DFT results

We ran r2SCAN+rVV10 on the reaction As(CH3)3(g) → As(CH3)2* + CH3* (dissociative adsorption; As(CH3)2 goes to the As atom and CH3 to the Al atom) at two bonded surface atoms (bare Al and bare As) on pristine AlAs(110) (1.36 nm² supercell) and found that its arsenic-arsenic distance at the transition state for the bond the reaction forms is 3.27 angstrom, its TS bond length of the new C-Al bond is 2.05 angstrom and its saddle-point distance R(As···C) of the bond broken in the reaction is 2.84 angstrom.